DFT results

According to r2SCAN+SOC, cubic Nb₆CuPb (Pm-3, No. 200) (remark: doubtful: it includes the strain energy of another functional's geometry) has a mixing enthalpy with respect to Pm-3n Nb₃Cu and Pm-3n Nb₃Pb of 62.04 meV per atom.